Relaxed structures from a DFT study of the etch step (*N)SiF3 + HF(g) + MeOH(g) → *NH + CH3OH(g) + SiF4(g) (HF breaking the last Si-N back bond, with MeOH as the proton's relay; once the site has reacted with 2 HF; the site also has a dative bond) on β-Si3N4(0001) with 6.0 NH2 and 6.0 NH per nm²

They can include metastable forms, forms that only their symmetry keeps from distorting, and reference structures, such as a clean host or a free molecule. Many lattices were held, and may come from another functional. Learned potentials proposed many of the starting structures, and made any amorphous part.

A slab (1 C, 4 F, 50 H, 68 N, 1 O and 45 Si atoms), relaxed in r2SCAN+rVV10 with the first 60 atoms held:
169
Lattice="13.1581 0 0 -6.5791 11.3953 0 0 0 27.5" pbc="T T F"
H 10.91 0.98 6
H 6.86 1.36 6
H 1.97 1.46 6
H 4.33 4.77 6
H 0.28 5.16 6
H 8.55 5.26 6
H -2.25 8.57 6
H 6.86 8.96 6
H 1.97 9.06 6
H 4.55 1.87 6.36
H -0.66 2.73 6.36
H 9.27 3 6.36
H -2.03 5.66 6.36
H 5.92 6.52 6.36
H 2.69 6.8 6.36
H 4.55 9.46 6.36
H -0.66 10.32 6.36
H -3.89 10.6 6.36
N 8.77 0 7.2
Si 10.49 0.21 7.2
Si 7.73 1.38 7.2
Si 1.52 2.21 7.2
N -0.2 2.39 7.2
N 4.61 2.43 7.2
N 8.75 2.78 7.2
N 2.19 3.8 7.2
Si 3.91 4.01 7.2
Si 1.15 5.18 7.2
Si 8.1 6.01 7.2
N -1.97 6.22 7.2
N 6.38 6.19 7.2
N 2.17 6.58 7.2
N 8.768 7.6 7.2
Si -2.67 7.81 7.2
Si 7.73 8.98 7.2
Si 1.52 9.8 7.2
N -0.2 9.99 7.2
N 4.61 10.02 7.2
N -4.41 10.38 7.2
N 4.39 0 8.65
N 10.98 1.02 8.65
N 1.97 1.37 8.65
N 6.78 1.41 8.65
Si 5.06 1.59 8.65
Si -1.15 2.42 8.65
Si 9.25 3.59 8.65
N -2.19 3.8 8.65
N 4.41 4.82 8.65
N 0.2 5.2 8.65
N 8.55 5.17 8.65
Si -1.52 5.39 8.65
Si 5.43 6.22 8.65
Si 2.67 7.38 8.65
N 4.39 7.6 8.65
N -2.17 8.62 8.65
N 1.97 8.97 8.65
N 6.78 9 8.65
Si 5.06 9.19 8.65
Si -1.15 10.02 8.65
Si -3.91 11.18 8.65
N 8.77 0.007 10.12
Si 10.489 0.198 10.101
Si 7.738 1.397 10.101
Si 1.51 2.213 10.095
N -0.217 2.401 10.092
N 4.634 2.417 10.096
N 8.76 2.799 10.098
Si 3.928 3.997 10.12
Si 1.165 5.185 10.096
Si 8.085 6.006 10.102
N -1.949 6.213 10.1
N 6.357 6.183 10.099
N 2.177 6.594 10.102
N -4.384 7.593 10.127
Si -2.663 7.798 10.105
Si 7.739 8.981 10.103
Si 1.509 9.814 10.095
N -0.213 9.985 10.092
N 4.621 10.01 10.098
N -4.391 10.373 10.094
N 2.204 3.803 10.166
N 2.013 1.344 11.462
Si 5.075 1.564 11.549
Si -1.169 2.408 11.541
N 1.97 8.997 11.546
N 10.978 1.004 11.552
N 6.796 1.425 11.554
Si 9.246 3.608 11.558
N 4.409 4.798 11.594
N 0.225 5.188 11.553
N 8.549 5.186 11.553
Si -1.501 5.386 11.562
Si 5.419 6.211 11.566
Si 2.659 7.423 11.558
N -2.158 8.592 11.557
N 6.805 9.018 11.563
Si 5.085 9.186 11.561
Si -1.147 9.989 11.558
Si -3.893 11.177 11.553
N -2.174 11.37 11.648
N -2.191 3.801 11.658
N 4.381 7.598 11.663
H 2.239 1.974 12.229
N -0.196 2.429 12.943
N 4.521 2.41 12.92
N 8.742 2.738 12.94
N 6.456 6.254 12.918
N -0.142 9.991 12.935
N 4.581 10.059 12.942
Si 10.476 0.226 13.018
Si 7.715 1.37 13.02
H 0.432 1.637 13.04
Si 1.175 5.158 12.979
Si 8.145 6.035 13.009
N -1.973 6.253 12.957
N 2.111 6.581 12.952
Si -2.644 7.833 13.038
Si 7.742 8.98 13.031
Si 1.549 9.819 13.013
N -4.425 10.373 12.966
Si 3.982 4.016 13.09
N 8.773 0.018 13.163
N -4.354 7.62 13.175
N 2.284 3.929 13.453
H 4.163 1.794 13.644
H 9.479 2.731 13.642
H -2.42 5.64 13.64
H 2.86 6.555 13.645
H 6.11 6.913 13.618
H 4.174 9.429 13.636
H -0.52 10.612 13.65
H -3.713 10.385 13.696
H -0.787 2.482 13.762
N 6.723 1.296 14.425
N 8.703 5.195 14.415
N -2.21 8.722 14.449
N 6.736 8.875 14.439
N 2.129 9.018 14.428
N 10.902 1.07 14.479
H -0.638 4.563 14.466
N 0.311 4.914 14.532
N 4.611 4.858 14.466
H 5.606 5.044 14.453
H 6.048 2.027 14.601
H 8.356 4.259 14.573
H 6.097 9.647 14.579
H 1.673 8.143 14.652
H -1.224 8.804 14.661
H 11.843 1.006 14.847
Si 1.694 3.527 15.032
H 0.285 5.741 15.137
H 10.245 0.894 15.23
H 2.077 9.624 15.24
H 7.17 0.988 15.277
H 4.341 4.428 15.344
H 8.696 5.742 15.265
H -2.711 8.425 15.277
H 7.265 8.7 15.285
F 2.859 2.401 15.353
F 0.505 2.575 15.565
H 4.245 7.443 15.729
F 2.152 4.49 16.271
F 0.522 7.291 16.274
H 1.43 7.224 16.65
C 3.985 7.631 16.773
H 2.868 5.997 16.892
H 3.791 8.694 16.911
O 2.792 6.929 17.153
H 4.81 7.331 17.425

A slab (1 C, 4 F, 50 H, 68 N, 1 O and 45 Si atoms), relaxed in r2SCAN+rVV10 with the first 60 atoms held:
169
Lattice="13.1581 0 0 -6.5791 11.3953 0 0 0 27.5" pbc="T T F"
H 10.91 0.98 6
H 6.86 1.36 6
H 1.97 1.46 6
H 4.33 4.77 6
H 0.28 5.16 6
H 8.55 5.26 6
H -2.25 8.57 6
H 6.86 8.96 6
H 1.97 9.06 6
H 4.55 1.87 6.36
H -0.66 2.73 6.36
H 9.27 3 6.36
H -2.03 5.66 6.36
H 5.92 6.52 6.36
H 2.69 6.8 6.36
H 4.55 9.46 6.36
H -0.66 10.32 6.36
H -3.89 10.6 6.36
N 8.77 0 7.2
Si 10.49 0.21 7.2
Si 7.73 1.38 7.2
Si 1.52 2.21 7.2
N -0.2 2.39 7.2
N 4.61 2.43 7.2
N 8.75 2.78 7.2
N 2.19 3.8 7.2
Si 3.91 4.01 7.2
Si 1.15 5.18 7.2
Si 8.1 6.01 7.2
N -1.97 6.22 7.2
N 6.38 6.19 7.2
N 2.17 6.58 7.2
N 8.768 7.6 7.2
Si -2.67 7.81 7.2
Si 7.73 8.98 7.2
Si 1.52 9.8 7.2
N -0.2 9.99 7.2
N 4.61 10.02 7.2
N -4.41 10.38 7.2
N 4.39 0 8.65
N 10.98 1.02 8.65
N 1.97 1.37 8.65
N 6.78 1.41 8.65
Si 5.06 1.59 8.65
Si -1.15 2.42 8.65
Si 9.25 3.59 8.65
N -2.19 3.8 8.65
N 4.41 4.82 8.65
N 0.2 5.2 8.65
N 8.55 5.17 8.65
Si -1.52 5.39 8.65
Si 5.43 6.22 8.65
Si 2.67 7.38 8.65
N 4.39 7.6 8.65
N -2.17 8.62 8.65
N 1.97 8.97 8.65
N 6.78 9 8.65
Si 5.06 9.19 8.65
Si -1.15 10.02 8.65
Si -3.91 11.18 8.65
N 8.769 0.007 10.123
Si 10.489 0.199 10.101
Si 7.737 1.398 10.102
Si 1.509 2.213 10.095
N -0.218 2.4 10.093
N 4.633 2.417 10.095
N 8.761 2.799 10.098
Si 3.926 3.997 10.118
Si 1.164 5.185 10.098
Si 8.086 6.007 10.102
N -1.949 6.214 10.1
N 6.358 6.184 10.098
N 2.176 6.595 10.102
N -4.383 7.593 10.127
Si -2.662 7.798 10.106
Si 7.74 8.982 10.103
Si 1.509 9.815 10.094
N -0.213 9.984 10.092
N 4.62 10.01 10.098
N -4.392 10.374 10.094
N 2.202 3.804 10.163
N 2.012 1.347 11.463
Si -1.168 2.408 11.544
N 1.972 8.996 11.547
N 10.978 1.004 11.553
N 6.796 1.425 11.555
Si 5.073 1.568 11.55
Si 9.248 3.61 11.558
N 4.406 4.797 11.587
N 0.225 5.194 11.557
N 8.551 5.187 11.553
Si -1.501 5.388 11.564
Si 5.419 6.207 11.563
Si 2.662 7.418 11.557
N -2.157 8.593 11.558
N 6.805 9.018 11.562
Si 5.086 9.184 11.559
Si -1.15 9.993 11.556
Si -3.896 11.18 11.555
N -2.177 11.373 11.649
N -2.19 3.803 11.658
N 4.383 7.597 11.66
H 2.23 1.977 12.233
N -0.196 2.434 12.944
N 4.528 2.416 12.922
N 8.744 2.739 12.94
N 6.459 6.252 12.91
N -0.143 10.004 12.933
N 4.576 10.061 12.937
Si 10.478 0.23 13.022
Si 7.715 1.375 13.021
Si 1.176 5.16 12.986
Si 8.145 6.035 13.009
N -1.977 6.255 12.957
N 2.117 6.585 12.956
Si -2.648 7.835 13.038
Si 7.739 8.98 13.032
Si 1.549 9.829 13
N -4.431 10.375 12.966
H 0.432 1.647 13.06
Si 3.977 4.02 13.087
N 8.774 0.02 13.168
N -4.357 7.62 13.177
N 2.283 3.928 13.446
H 4.161 1.806 13.646
H 9.482 2.73 13.642
H -2.419 5.642 13.643
H 2.878 6.532 13.636
H 6.095 6.883 13.624
H -0.509 10.647 13.634
H 4.231 9.433 13.659
H -3.725 10.394 13.702
H -0.772 2.527 13.769
N 6.725 1.294 14.428
N 4.601 4.884 14.441
N 8.694 5.198 14.42
N -2.215 8.73 14.445
N 6.733 8.88 14.443
N 10.899 1.072 14.481
H -0.634 4.607 14.503
N 0.325 4.932 14.541
H 5.603 5.009 14.489
N 2.05 9.006 14.458
H 6.043 2.02 14.599
H 8.353 4.258 14.573
H 1.544 8.13 14.565
H -1.23 8.85 14.638
H 6.139 9.683 14.611
H 11.846 1.043 14.839
Si 1.711 3.539 15.044
H 10.258 0.872 15.239
H 0.351 5.74 15.171
H 1.789 9.597 15.246
H 7.192 1.017 15.281
F 2.846 2.375 15.335
H 4.217 4.609 15.337
H 8.668 5.743 15.272
H -2.698 8.43 15.282
H 7.263 8.667 15.28
F 0.504 2.604 15.577
H 3.209 8.174 15.822
F 2.21 4.52 16.23
H 4.831 6.707 16.252
F 0.709 7.103 16.428
H 1.661 7.232 16.62
O 3.079 7.746 16.692
C 4.257 7.052 17.115
H 3.941 6.188 17.701
H 4.873 7.709 17.736

A slab (1 C, 4 F, 50 H, 68 N, 1 O and 45 Si atoms), relaxed in r2SCAN+rVV10 with the first 60 atoms held:
169
Lattice="13.1581 0 0 -6.5791 11.3953 0 0 0 27.5" pbc="T T F"
H 10.91 0.98 6
H 6.86 1.36 6
H 1.97 1.46 6
H 4.33 4.77 6
H 0.28 5.16 6
H 8.55 5.26 6
H -2.25 8.57 6
H 6.86 8.96 6
H 1.97 9.06 6
H 4.55 1.87 6.36
H -0.66 2.73 6.36
H 9.27 3 6.36
H -2.03 5.66 6.36
H 5.92 6.52 6.36
H 2.69 6.8 6.36
H 4.55 9.46 6.36
H -0.66 10.32 6.36
H -3.89 10.6 6.36
N 8.77 0 7.2
Si 10.49 0.21 7.2
Si 7.73 1.38 7.2
Si 1.52 2.21 7.2
N -0.2 2.39 7.2
N 4.61 2.43 7.2
N 8.75 2.78 7.2
N 2.19 3.8 7.2
Si 3.91 4.01 7.2
Si 1.15 5.18 7.2
Si 8.1 6.01 7.2
N -1.97 6.22 7.2
N 6.38 6.19 7.2
N 2.17 6.58 7.2
N 8.768 7.6 7.2
Si -2.67 7.81 7.2
Si 7.73 8.98 7.2
Si 1.52 9.8 7.2
N -0.2 9.99 7.2
N 4.61 10.02 7.2
N -4.41 10.38 7.2
N 4.39 0 8.65
N 10.98 1.02 8.65
N 1.97 1.37 8.65
N 6.78 1.41 8.65
Si 5.06 1.59 8.65
Si -1.15 2.42 8.65
Si 9.25 3.59 8.65
N -2.19 3.8 8.65
N 4.41 4.82 8.65
N 0.2 5.2 8.65
N 8.55 5.17 8.65
Si -1.52 5.39 8.65
Si 5.43 6.22 8.65
Si 2.67 7.38 8.65
N 4.39 7.6 8.65
N -2.17 8.62 8.65
N 1.97 8.97 8.65
N 6.78 9 8.65
Si 5.06 9.19 8.65
Si -1.15 10.02 8.65
Si -3.91 11.18 8.65
N 8.767 0.005 10.129
Si 10.486 0.202 10.101
Si 7.735 1.396 10.103
Si 1.507 2.212 10.092
N -0.219 2.401 10.096
N 4.629 2.422 10.094
N 8.762 2.796 10.098
Si 3.919 4 10.116
Si 1.16 5.187 10.114
Si 8.085 6.003 10.102
N -1.939 6.215 10.1
N 6.358 6.178 10.094
N 2.176 6.593 10.097
N -4.382 7.589 10.129
Si -2.66 7.797 10.104
Si 7.741 8.978 10.101
Si 1.506 9.809 10.101
N -0.216 9.988 10.095
N 4.619 10.016 10.093
N -4.386 10.367 10.09
N 2.197 3.801 10.171
N 2.004 1.335 11.452
Si 5.067 1.582 11.549
Si -1.166 2.408 11.549
Si 2.675 7.416 11.547
N 10.976 1.006 11.556
N 6.791 1.429 11.558
Si 9.252 3.606 11.556
N 4.393 4.806 11.585
N 0.24 5.197 11.593
N 8.544 5.179 11.553
Si -1.492 5.385 11.562
Si 5.415 6.215 11.554
N 4.39 7.607 11.636
N -2.165 8.604 11.554
N 1.957 8.983 11.555
N 6.802 9.02 11.554
Si 5.087 9.192 11.551
Si -1.151 10 11.56
Si -3.895 11.173 11.55
N -2.184 3.802 11.659
N -2.176 11.384 11.662
H 2.237 1.954 12.221
N 4.504 2.453 12.91
N 8.751 2.73 12.937
N -2.048 6.259 12.921
N 6.452 6.266 12.899
N 2.197 6.539 12.929
N -0.15 9.994 12.944
N 4.575 10.059 12.933
N -4.436 10.355 12.945
Si 10.463 0.219 13.016
Si 7.715 1.371 13.019
N -0.194 2.396 12.969
Si 8.133 6.032 13.004
Si -2.685 7.849 13.023
Si 7.72 8.98 13.031
Si 1.544 9.802 13.028
H 0.338 1.532 13.051
Si 3.981 4.071 13.105
Si 1.156 5.203 13.076
N 8.759 0.008 13.171
N -4.381 7.621 13.181
H 9.479 2.739 13.649
N 2.256 3.926 13.56
H -2.491 5.634 13.598
H 2.936 6.554 13.631
H 6.104 6.933 13.59
H 4.18 9.421 13.626
H -0.518 10.637 13.643
H 4.345 1.819 13.686
H -3.788 10.447 13.722
H -0.825 2.47 13.761
H -0.54 6.19 14.227
N 6.717 1.333 14.43
N 4.619 4.884 14.441
N 8.673 5.192 14.417
N -2.218 8.706 14.441
N 6.716 8.872 14.427
N 2.129 9.005 14.436
N 10.898 1.054 14.484
F 2.123 1.362 14.535
H 5.578 5.187 14.45
N 0.163 5.491 14.48
H 8.317 4.255 14.556
H -1.238 8.882 14.614
H 6.052 9.611 14.607
H 6.17 2.155 14.653
H 1.802 8.084 14.686
H -0.355 4.691 14.827
H 11.83 0.916 14.855
Si 1.948 2.905 14.858
H 10.232 0.879 15.227
H 7.171 0.979 15.261
H 4.166 4.981 15.34
H 8.595 5.733 15.269
H -2.705 8.438 15.285
H 7.176 8.577 15.278
H 2.194 9.585 15.262
F 0.545 3.004 15.597
H 0.993 6.121 15.775
F 2.975 3.122 16.046
O 1.416 6.541 16.598
H 2.87 6.309 16.79
F 3.819 6.135 16.963
C 0.714 6.046 17.737
H -0.344 6.326 17.686
H 0.795 4.956 17.815
H 1.156 6.497 18.626

A slab (3 F, 45 H, 68 N and 45 Si atoms), relaxed in r2SCAN+rVV10 with the first 60 atoms held:
161
Lattice="13.1581 0 0 -6.5791 11.3953 0 0 0 27.5" pbc="T T F"
H 10.91 0.98 6
H 6.86 1.36 6
H 1.97 1.46 6
H 4.33 4.77 6
H 0.28 5.16 6
H 8.55 5.26 6
H -2.25 8.57 6
H 6.86 8.96 6
H 1.97 9.06 6
H 4.55 1.87 6.36
H -0.66 2.73 6.36
H 9.27 3 6.36
H -2.03 5.66 6.36
H 5.92 6.52 6.36
H 2.69 6.8 6.36
H 4.55 9.46 6.36
H -0.66 10.32 6.36
H -3.89 10.6 6.36
N 8.77 0 7.2
Si 10.49 0.21 7.2
Si 7.73 1.38 7.2
Si 1.52 2.21 7.2
N -0.2 2.39 7.2
N 4.61 2.43 7.2
N 8.75 2.78 7.2
N 2.19 3.8 7.2
Si 3.91 4.01 7.2
Si 1.15 5.18 7.2
Si 8.1 6.01 7.2
N -1.97 6.22 7.2
N 6.38 6.19 7.2
N 2.17 6.58 7.2
N 8.768 7.6 7.2
Si -2.67 7.81 7.2
Si 7.73 8.98 7.2
Si 1.52 9.8 7.2
N -0.2 9.99 7.2
N 4.61 10.02 7.2
N -4.41 10.38 7.2
N 4.39 0 8.65
N 10.98 1.02 8.65
N 1.97 1.37 8.65
N 6.78 1.41 8.65
Si 5.06 1.59 8.65
Si -1.15 2.42 8.65
Si 9.25 3.59 8.65
N -2.19 3.8 8.65
N 4.41 4.82 8.65
N 0.2 5.2 8.65
N 8.55 5.17 8.65
Si -1.52 5.39 8.65
Si 5.43 6.22 8.65
Si 2.67 7.38 8.65
N 4.39 7.6 8.65
N -2.17 8.62 8.65
N 1.97 8.97 8.65
N 6.78 9 8.65
Si 5.06 9.19 8.65
Si -1.15 10.02 8.65
Si -3.91 11.18 8.65
N 8.77 0.004 10.124
Si 10.488 0.197 10.101
Si 7.738 1.395 10.102
Si 1.51 2.213 10.095
N -0.217 2.399 10.093
N 4.635 2.417 10.097
N 8.76 2.797 10.098
Si 3.928 3.997 10.119
Si 1.165 5.185 10.093
Si 8.085 6.006 10.102
N -1.95 6.214 10.099
N 6.357 6.182 10.098
N 2.176 6.595 10.101
N -4.383 7.593 10.128
Si -2.662 7.799 10.105
Si 7.74 8.982 10.103
Si 1.508 9.811 10.098
N -0.214 9.985 10.093
N 4.62 10.01 10.098
N -4.39 10.374 10.094
N 2.203 3.804 10.165
N 2.017 1.348 11.462
Si -1.17 2.406 11.543
N 0.223 5.19 11.547
N 10.975 1.004 11.553
N 6.798 1.423 11.557
Si 5.076 1.57 11.552
Si 9.246 3.607 11.557
N 4.406 4.796 11.591
N 8.55 5.185 11.553
Si -1.503 5.387 11.561
Si 5.417 6.208 11.564
Si 2.661 7.419 11.558
N -2.154 8.594 11.557
N 1.962 8.99 11.554
N 6.805 9.018 11.561
Si 5.086 9.185 11.56
Si -1.146 9.993 11.56
Si -3.893 11.179 11.554
N -2.191 3.802 11.659
N 4.381 7.597 11.657
N -2.173 11.374 11.653
H 2.247 1.978 12.228
N -0.196 2.434 12.943
N 4.531 2.42 12.925
N 8.746 2.734 12.94
N 6.458 6.257 12.91
N -0.143 9.999 12.943
N 4.582 10.059 12.939
Si 10.476 0.223 13.02
Si 7.717 1.369 13.022
H 0.45 1.658 13.039
Si 1.178 5.147 12.968
Si 8.143 6.036 13.006
N -1.978 6.255 12.956
N 2.125 6.567 12.954
Si -2.651 7.835 13.034
Si 7.738 8.982 13.031
Si 1.55 9.813 13.024
N -4.429 10.375 12.964
Si 3.98 4.025 13.097
N 8.772 0.012 13.175
N -4.356 7.62 13.175
N 2.28 3.921 13.457
H 9.485 2.727 13.641
H -2.435 5.642 13.634
H 2.905 6.491 13.61
H 6.103 6.904 13.615
H 4.187 9.428 13.638
H -0.5 10.665 13.629
H 4.184 1.808 13.657
H -3.722 10.39 13.698
H -0.782 2.48 13.767
N 6.722 1.295 14.427
H -0.654 4.541 14.415
N 4.586 4.907 14.44
N 8.696 5.196 14.417
N -2.218 8.733 14.439
N 6.737 8.87 14.435
N 2.138 9.008 14.432
N 10.905 1.072 14.477
N 0.282 4.921 14.502
H 5.576 5.092 14.493
H 6.06 2.037 14.608
H 8.347 4.257 14.558
H 1.848 8.059 14.613
H -1.24 8.919 14.609
H 6.092 9.632 14.597
H 11.847 0.998 14.843
Si 1.725 3.559 15.061
H 0.214 5.75 15.085
H 10.252 0.891 15.23
H 7.182 0.997 15.276
H 4.187 4.707 15.347
H 8.631 5.738 15.269
H -2.698 8.457 15.285
H 7.246 8.651 15.282
H 2.152 9.564 15.276
F 2.89 2.451 15.409
F 0.528 2.608 15.579
F 2.142 4.598 16.226
